1. CoSi2 in Fm-3m, P interstitial, ground-state configuration, P substitutes on the Co sublattice and kicks the Co atom out, 1 Co + 8 Si nearest neighbours, Co atoms displaced from ideal positions: DFT-r2SCAN P LVM energy (lowest of 3 modes, fixed host) 34 meV, intermediate ħω of the three localized P modes in a rigid host lattice 34 meV, energy of the highest of the three local vibrational modes of P in a frozen host lattice 52 meV
2. TiSi2 in Cmcm, P diffusing interstitially, P displacing Si from its lattice site at rest, top saddle point for migration within (010), 4 Si + 1 Ti neighbours, Si host atoms off their ideal sites: DFT-r2SCAN lower local-mode energy ħω_⊥ of phosphorus transverse to the path (frozen host) 21 meV, upper local-mode energy ħω_⊥ of phosphorus transverse to the path (frozen host) 64 meV